We ran MACE-MPA-0 (machine-learned potential) on Ga2Al2PSb3 in R3m and found that its E_f is -0.2 eV atom⁻¹. We ran DFT-PBEsol on rhombohedral Mg4TlSb in R-3m and found that its E_f is -0.2 eV atom⁻¹. When orthorhombic BaCu2S3 in Cmcm is calculated with DFT-PBEsol, the E_f is -0.8 eV atom⁻¹. When L21 LuAu2In is calculated with DFT-PBE, the E_f is -0.7 eV atom⁻¹. When monoclinic Sr3PtCrO6 in C2/c is calculated with PBE+U, the E_f is -2.4 eV atom⁻¹. We ran RPBE on orthorhombic V2WGe6 in C222 and found that its E_f is 0.0 eV atom⁻¹. We ran r2SCAN+D3(BJ) on monoclinic NbPtTe4 in P2/m and found that its E_f is -0.3 eV atom⁻¹. We ran DFT-PBEsol on monoclinic Ni4Si3Ge in Pm (remark: doubtful: it includes the strain energy of another functional's geometry) and found that its E_f is -0.5 eV atom⁻¹. When trigonal IrCo2Ni in P3m1 is calculated with DFT-PBE, the E_f is 0.1 eV atom⁻¹. When orthorhombic BiScO3 in Pmm2 is calculated with MACE-MPA-0 (machine-learned potential), the E_f is -2.4 eV atom⁻¹. When monoclinic ZrCl4 in P2/c is calculated with SevenNet-0+D3(BJ) (machine-learned potential), the E_f is -2.0 eV atom⁻¹. When it is measured, the formation enthalpy is -982 kJ/mol, or -2.036 eV/atom (298 K). When trigonal MgSiAs2 in P3m1 is calculated with PBEsol+D3, the E_f is -0.1 eV atom⁻¹.